{"formula": "barium niobium oxide Ba3Nb2O7", "sg": "I4/mmm, #139", "case": "tantalum atom occupying a niobium lattice site, sublattice concentration 1/4", "xc": "DFT (r2SCAN)", "lattice constant a [angstrom]": 4.094, "c-axis lattice parameter [angstrom]": 21.64, "average of the 6 shortest interatomic distances from the doping site [angstrom]": 2.026, "volume change per atom [%]": -0.009}
{"formula": "hP12-tungsten diboride", "case": "aluminum atom occupying a boron lattice site (site 2 of 3), sublattice concentration 1/32", "xc": "DFT (r2SCAN)", "lattice constant a [angstrom]": 3.044, "c-axis lattice parameter [angstrom]": 14.01, "average of the 3 shortest interatomic distances from the doping site [angstrom]": 1.915, "volume change per atom [%]": 2.566}
{"formula": "magnesium zinc oxide MgZn3O4", "sg": "Cc, #9", "case": "copper atom occupying a zinc lattice site (site 3 of 3), sublattice concentration 1/12", "xc": "DFT (r2SCAN)", "lattice constant a [angstrom]": 6.513, "lattice parameter b [angstrom]": 11.14, "c-axis lattice parameter [angstrom]": 6.124, "average of the 4 shortest interatomic distances from the doping site [angstrom]": 1.981, "volume change per atom [%]": -0.134}
{"formula": "V-Cr-Ir compound V4Cr3Ir", "sg": "P4/mmm, #123", "case": "zirconium atom occupying a vanadium lattice site, sublattice concentration 1/16", "xc": "DFT (r2SCAN)", "lattice constant a [angstrom]": 4.166, "c-axis lattice parameter [angstrom]": 5.901, "average of the 14 shortest interatomic distances from the doping site [angstrom]": 2.785, "volume change per atom [%]": 2.107}